formula, symmetry, case, theory, remark, result
shorted capacitor of polar (Pca21) Hf0.5Zr0.5O2 (001) on W(110) and under Mo(110), -, "8 cation planes thick, ordered alloy, bcc W and bcc Mo strained to fit the film, abrupt single-domain model, polarization counted from cubic fluorite, at the bottom electrode", r2SCAN+rVV10, this method missed its lab check; sensitive to the k-mesh; includes any change in the interface's bonding, "electron barrier change ΔΦn upon polarization switching (away from the electrode minus toward it) -0.33 eV; ΔφBn on switching P from pointing toward the electrode to pointing away from it, scaled to the thick-film limit -0.32 eV; effective screening length of the metal–ferroelectric interface -0.026 Å"
wurtzite CdS, P63mc, interstitial N, r2SCAN+rVV10 with HSE06 band edges, a lower state may be missing, most positive stable charge 1 e; lowest value of q among the stable charge states -1 e